DFT results

formula & system & method & remark & out-of-plane polar displacement of cations relative to anions in cation layer 2 [angstrom] & out-of-plane polar displacement of cations relative to anions in cation layer 3 [angstrom] & out-of-plane polar displacement of cations relative to anions in cation layer 4 [angstrom] & out-of-plane polar displacement of cations relative to anions in cation layer 5 [angstrom] & out-of-plane polar displacement of cations relative to anions in cation layer 6 [angstrom] & out-of-plane polar displacement of cations relative to anions in cation layer 7 [angstrom] \\
\hline
shorted metal-ferroelectric-metal structure of Pca2_1 Hf0.5Zr0.5O2(001) with Ti-terminated TiN(111) as top and bottom electrodes & 8 cation planes thick, ordered alloy, rock-salt TiN strained to fit the film, single domain, polarization counted from cubic fluorite, with Al in place of all the outermost cations and 1/2 O removed for each outermost cation at its top interface, polarized toward the top interface, planes counted from the interface that the polarization points away from & r²SCAN+rVV10 & not checked against measurements; an interface reacted & 0.26 & 0.27 & 0.27 & 0.27 & 0.28 & 0.27 \\
shorted MFM stack of RuAl(110)/o-Hf0.5Zr0.5O2(001) (Pca21)/RuAl(110) & 8 cation planes thick, ordered alloy, CsCl-type RuAl strained to fit the film, abrupt single-domain model, polarization counted from cubic fluorite, with 1/2 O removed and 1/2 N added for each outermost cation at its top interface, polarized toward the top interface, planes counted from the interface that the polarization points away from & r²SCAN+rVV10 & not checked against measurements & 0.28 & 0.29 & 0.29 & 0.29 & 0.30 & 0.30 \\
shorted metal-ferroelectric-metal structure of Pca2_1 ZrO2(001) with Ti-terminated TiN(111) as top and bottom electrodes & 8 cation planes thick, rock-salt TiN strained to fit the film, abrupt single-domain model, polarization counted from cubic fluorite, with 1/2 O added for each outermost cation at its top interface, polarized toward the top interface, planes counted from the interface that the polarization points away from & r²SCAN+rVV10 & not checked against measurements & 0.24 & 0.26 & 0.26 & 0.26 & 0.25 & 0.17 \\